Q: What does HISS give for near-interface oxygen vacancy in a-Al<sub>2</sub>O<sub>3</sub>/a-SiO<sub>2</sub> (distance to interface 2 = 5.4 Å, in a-Al<sub>2</sub>O<sub>3</sub>, Al coordination number 2) (remark: one site in one model; a metastable level in HSE06; the same calculation in HSE06 missed its lab check)?
A: The thermodynamic transition level ε(+1/0) relative to the valence band maximum of amorphous Al<sub>2</sub>O<sub>3</sub> is 4.26 eV.

Task: estimate the LAK on r2SCAN geometries result for a Ga atom (bonded to 5 O; 3.62 Å from the defect) at interstitial H (charge -1; as a hydroxyl; nearest metals In at 2.6 Å, In at 2.7 Å, Ga at 2.9 Å, Ga at 3.0 Å and Ga at 3.2 Å) in a-InGaO (In:Ga = 1:2) (remark: such values missed their lab check; a learned potential made the glass; metals trap two of the electrons, and in HSE06 such forms are almost never as stable as charge +1; includes a lasting rearrangement of the glass).
Answer: quadrupole interaction constant C_Q of the ⁷¹Ga nucleus 18.0 MHz

Task: estimate the RPBE at r2SCAN's lattice result for the H<sub>i</sub>-C<sub>i</sub> complex in diamond cubic elemental silicon (charge 0, C1 symmetry, local vibrational mode: the 3rd highest of 7, a bend or wag of H across its bond to C).
Answer: harmonic vibrational frequency (64-site supercell, single k-point) 903 cm^-1

Q: What does HSE06 give for Cu on Ga's site in β-Ga2O3 in C2/m (charge -1, spin 1/2, on the Ga site with 6 O at a mean 2.00 Å, about C1 symmetry)?
A: The spin population summed over all Cu atoms is 0.80 electrons, the spin population summed over all Ga atoms is 0.01 electrons and the spin population summed over all O atoms is 0.20 electrons.

Q: What does ωB97M-V//ωB97X-D3(BJ) give for the gas-phase electron-impact dissociative ionization SiF<sub>3</sub>(OCH<sub>2</sub>CF<sub>3</sub>) + e⁻ → F⁺ + SiF<sub>2</sub>(OCH<sub>2</sub>CF<sub>3</sub>) + 2e⁻ (remark: not checked against measurements)?
A: The thermodynamic threshold energy at 0 K is 24.45 eV.

Q: What does r2SCAN with semicore states give for an O atom (bonded to 2 In and 1 Zn at 1.91 to 2.11 Å) in amorphous InGaZnO_x (In/Ga/Zn molar ratio 3/1/1) (quenched sample no. 4, free of defects) (remark: such values missed their lab check; a learned potential made the glass)?
A: The ¹⁷O C_Q is 4.16 MHz.

Task: estimate the HSE06 result for the H<sub>i</sub>-F<sub>O</sub> complex in monoclinic hafnium dioxide (charge -1, spin 1/2, on the O site with 3 Hf at a mean 2.08 Å, about C1 symmetry, nucleus: Hf with 7 O at 2.05 to 2.26 Å, 3.41 Å from the atom with the most spin) (remark: hardly checked against measurements for such a metal; this charge is never the stable one; the orbital term is left out, and may be large; the isotropic part lacks core polarization).
Answer: hafnium-177 hyperfine interaction tensor eigenvalue closest to zero 24.5 MHz, principal component of A(¹⁷⁷Hf) with the second-largest magnitude 25.8 MHz and ¹⁷⁷Hf principal hyperfine coupling constant (largest in magnitude) 26.7 MHz

Q: What does ωB97M-V/C-PCM//B3LYP-D4 give for the aqueous cleavage of the Si-O bond of Si(CH3)3-OSi(OH)3 (a cluster model of a silylated oxide or low-k film) by H3PO4 with H3O⁺ (3 additional explicit water molecules, 1 M preassociated etchant, direct pathway without adduct formation) (remark: this method missed its lab check; the change with temperature is unreliable)?
A: The base-10 logarithm of the per-bond Eyring rate in s⁻¹ at 80 °C and a pre-associated etchant concentration of 1 mol L⁻¹ is -3.0 and the base-10 logarithm of the per-bond Eyring rate in s⁻¹ at 160 °C and a pre-associated etchant concentration of 1 mol L⁻¹ is -1.9.

Task: estimate the HSE06+rVV10 on r2SCAN+rVV10 geometries result for single Cs atom on freestanding pristine monolayer 1H-MoTe<sub>2</sub> (remark: the same calculation in r2SCAN+rVV10 missed its lab check).
Answer: binding energy at the global-minimum site with respect to the free atom, positive if bound 1.83 eV and relative energy of the permeation transition state (reference: isolated atom) 4.89 eV

Task: estimate the RPBE result for interstitial H in Cu in Fm-3m (remark: not checked against measurements).
Answer: site energy of H relative to its most favourable site, E<sub>f</sub> − E<sub>f</sub>,min 0.00 eV

Q: What does rev-vdW-DF2//r2SCAN+rVV10 give for the reaction C4H9S* → C4H8 + SH* at a full inhibitor layer of butanethiol (bound by BuSH → C4H9S* + ½ H2; 5.9 per nm²) on bare Mo(110) (1.54 nm² cell) (remark: r2SCAN+rVV10 missed its lab check on layers' densities and losses; a higher saddle may lie on the way)?
A: The kinetic barrier is 1.64 eV and the largest barrier from any local minimum along the path is 1.88 eV.

Task: estimate the HSE06 + Boltzmann transport with a constant relaxation time result for Lu<sub>5</sub>Pt<sub>3</sub> in #193 (r2SCAN-optimized geometry) (remark: the same calculation in r2SCAN missed its lab check on Hall coefficients for a constant mean free path; a component's sign depends on the scattering that is assumed).
Answer: weak-field ordinary Hall coefficient at 295 K with the magnetic field along the a axis 2.42 ×10⁻¹⁰ m³/C, low-field ordinary Hall coefficient R<sub>H</sub> at 295 K for B ∥ c 0.314 ×10⁻¹⁰ m³/C and orientation-averaged normal Hall coefficient at 295 K (low field, negative for n-type conduction) 1.72 ×10⁻¹⁰ m³/C

Task: estimate the r²SCAN result for a Ga atom (neighbours O at 1.78, 1.79 and 1.90 Å; nearest metal In at 2.93 Å; 1.79 Å from the defect) at an O vacancy (charge +1; the missing O was bonded to 1 In and 2 Ga; nearest metals In at 1.5 Å, Ga at 1.8 Å, Ga at 3.5 Å, Ga at 3.5 Å and In at 3.5 Å) in a-InGaO (In:Ga = 1:1) (remark: a learned potential made the glass; this form is never the stable one in HSE06).
Answer: N<sub>s</sub>↑ − N<sub>s</sub>↓ in the atom's PAW sphere 0.028 electrons, l = 1 projected spin population in the atom's PAW augmentation sphere 0.061 electrons and atomic d spin population ρ<sub>d</sub> within the PAW radius 0.016 electrons

Task: estimate the CCSD(T)//ωB97X-D3(BJ) result for the gas-phase dissociative electron attachment e⁻ + SH(OMe) → SH + OCH3⁻ (remark: not checked against measurements).
Answer: thermodynamic threshold energy at 0 K 0.99 eV

Q: What does HSE06+D3(BJ)//r2SCAN+rVV10 give for a supported Ag_2 cluster on bare GaAs(110) (lowest-energy geometry found, no chemical reaction with the support) (remark: the same calculation in r2SCAN+rVV10 missed its lab check)?
A: The energy gain per atom on clustering of isolated adatoms (positive if clustering is favourable) is 0.51 eV, the E<sub>detach</sub> (one atom to an isolated adatom) is 1.02 eV and the per-atom atomization energy of the supported cluster, to free atoms and the bare surface is 2.26 eV.

Task: estimate the HISS result for N_O in a-InGaZnO<sub>4</sub> (cooling rate 270 K/ps) (averaged across sites) (remark: a learned potential made the glass; not checked against measurements, and a related check on crystals missed; a single hole may be bound too weakly).
Answer: trap depth E<sub>c</sub> − E<sub>t</sub> (+/0) 1.35 eV, trap depth E<sub>c</sub> − E<sub>t</sub> (0/-) 1.23 eV, trap level E<sub>t</sub> − E<sub>v</sub> (+/0) 2.01 eV and trap level E<sub>t</sub> − E<sub>v</sub> (0/-) 2.12 eV

Q: What does HSE06 give for a vacancy of Sn in free-standing monolayer SnO (remark: such values missed their lab check)?
A: The trap level E<sub>t</sub> − E<sub>v</sub> (-/2-) is 2.03 eV, the trap depth E<sub>c</sub> − E<sub>t</sub> (-/2-) is 1.96 eV and the charge-state transition energy E(-1/-2) on the absolute vacuum scale is -4.07 eV.

Task: estimate the r²SCAN result for a Zn atom (bonded to 4 O; 2.94 Å from the defect) at an O vacancy holding one H (charge +1; as H on metal; the missing O was bonded to 1 In and 2 Zn; nearest metals Zn at 1.8 Å, In at 2.0 Å, Zn at 2.8 Å, Zn at 2.9 Å and Zn at 3.0 Å) in amorphous InGaZnO_x (In/Ga/Zn molar ratio 1/1/2) (remark: such values missed their lab check; a learned potential made the glass).
Answer: ⁶⁷Zn C_Q -20.1 MHz and EFG asymmetry parameter η 0.44

Q: What does r2SCAN+rVV10 give for adsorbed Mo(CO)6 on bare Rh(111) (not dissociated, surface concentration 1.01E14 cm-2) (remark: this method missed its lab check; at best metastable, as a reacted form is lower in r2SCAN+rVV10)?
A: The adsorption energy (negative if bound) is -0.63 eV.

Task: estimate the r2SCAN-D4//ωB97X-D3(BJ) result for the gas-phase electron-impact dissociative ionization e + Ru(CO)<sub>3</sub>(N<sub>2</sub>) → Ru(CO)<sub>2</sub>(N<sub>2</sub>)⁺ + CO + 2e (remark: not checked against measurements).
Answer: thermodynamic threshold energy at 0 K 9.40 eV

Q: What does optB88-vdW//rev-vdW-DF2 give for the reaction SiF2I2* → SiF2I* + I* on Si-terminated MnP-type RhSi(011) (axes b < a < c) (remark: the same calculation in rev-vdW-DF2 missed its lab check)?
A: The barrier height from the adsorbed reactant to the transition state is 0.13 eV and the transition-state energy referenced to the vapor-phase reactant is -0.64 eV.

Q: What does harmonic transition-state theory on optB88-vdW//rev-vdW-DF2 give for SiI<sub>2</sub>CH<sub>2</sub>CHCH<sub>2</sub>* → CH<sub>2</sub>CHCH<sub>2</sub>* + SiI<sub>2</sub>* on Si-terminated NiSi<sub>2</sub>(111) (remark: the same calculation in rev-vdW-DF2 missed its lab check on barriers; a reactant or product has no intact minimum; further bonds break past the saddle)?
A: The lg(k<sub>fwd</sub>/s⁻¹) at 200 °C is 3.5, the lg(k<sub>fwd</sub>/s⁻¹) at 300 °C is 5.5 and the lg(k<sub>fwd</sub>/s⁻¹) at 400 °C is 6.8.

Task: estimate the rev-vdW-DF2 result for the reaction hfac* + H2O* → Hhfac* + OH* on Ru(0001) (Hhfac: hexafluoroacetylacetone (enol), hfac: hexafluoroacetylacetonate) (remark: this method missed its lab check; a lower minimum lies just before the saddle).
Answer: reaction barrier referenced to the separately adsorbed reactants 0.10 eV

Q: What does PBE0-D3(BJ)//ωB97X-D3(BJ) give for the gas-phase ion-pair formation e⁻ + SbCl2(SMe) → SbCl2⁺ + SMe⁻ + e⁻ (remark: not checked against measurements)?
A: The thermodynamic threshold energy at 0 K is 9.15 eV.

Q: What does PBE0-D3(BJ) give for the gas-phase reaction TeCl(OSiMe3) → TeCl + OSiMe3?
A: The Te-O bond distance to the departing ligand in the reactant complex is 1.927 Å, the summed Wiberg-Mayer bond order to the departing ligand is 0.84, the relaxed force constant of the breaking bond is 352 N/m, the atoms-in-molecules (AIM) charge on the leaving ligand in the reactant is -0.54 e and the electronic dissociation energy to unrelaxed fragments is 300 kJ mol⁻¹.

Q: What does LAK + Boltzmann transport give for CsCl-type RhAl(110) with one adsorbed O atom per cell (100 Å² surface cell) (remark: the same calculation in r2SCAN missed its lab check on pure metals; a wider cell would probably scatter more)?
A: The diffusivity of surface scattering, 1 - p (0 if perfectly specular) is 0.329, the ⟨Δρ·d⟩ per surface, average over current directions, thick film is 9.64 μΩ cm nm, the excess resistivity × film thickness per surface, thick-film limit, for current flow along [001] is 11.45 μΩ cm nm, the excess resistivity × film thickness per surface, thick-film limit, for current flow along [1-10] is 7.94 μΩ cm nm, the diffuse electron scattering cross section per defect is 23.0 Å² and the ρt (defective) − ρt (clean), scaled to an areal defect density of 1 nm⁻² is 6.75 μΩ cm nm.

Q: What does PBE0-D3(BJ)//ωB97X-D3(BJ) give for the gas-phase reaction Al(CH3CH(CH3)O)(CH3)2 + Si(NH2)(OSiH3)3 → Al(NHSi(OSiH3)3)(CH3CH(CH3)O)(CH3) + CH4 (second reactant: a molecular model of an amino group on oxide; surface modeled: silicon oxynitride) (remark: not checked against measurements; the new group bends back onto the metal, which a surface may not allow)?
A: The reaction enthalpy ΔH<sub>r</sub> (298 K) is -133.2 kJ mol⁻¹.

Task: estimate the ωB97M-V//ωB97X-D3(BJ) result for the gas-phase dissociative electron attachment e⁻ + SiEt(NMe2) → SiEt + NMe2⁻ (remark: not checked against measurements).
Answer: thermodynamic threshold energy at 0 K 3.57 eV

Task: estimate the CCSD(T)//ωB97X-D3(BJ) result for the gas-phase dissociation MgH(iPr) → Mg(iPr) + H (remark: not checked against measurements).
Answer: BDE(0 K) 2.91 eV

Q: What does rev-vdW-DF2 give for SiH2Cl2 adsorbed on bare Ti(0001) (coverage 0.84 per nm², reacted: split into SiH (on Ti), H (on Ti) and 2 × Cl (on Ti), 1 Si-H and 2 Si-Cl bonds opened) (remark: the program warned about an electronic state)?
A: The shortest interfacial Si-Ti bond, adsorbate Si to substrate Ti is 2.51 Å.

Q: What does optB86b-vdW on r2SCAN geometries give for Hf<sub>Ni</sub> in nickel monoaluminide in #221 (remark: not checked against measurements)?
A: The E<sub>sol</sub>(Hf), μ_Hf = E<sub>bulk</sub>(Hf), μ_Ni = E<sub>bulk</sub>(Ni) is 2.73 eV.

Task: estimate the r2SCAN+rVV10 result for a C atom (in C5H8O2; bonded to O and 3 C; C-O 1.40 Å, C-C 1.50 to 1.52 Å) of reacted acetylacetone (enol) (turned into C6H11O2 (with CH3 from the slab, on Si)) on amorphous SiO<sub>2</sub> surface with Si-CH<sub>3</sub> species at an areal density of 4.1 nm⁻² (surface coverage 0.69 nm⁻²) (remark: one small patch, and a learned potential made the glass; other products may be lower).
Answer: height h above the top non-H atom of the adsorbate-free slab 2.3 Å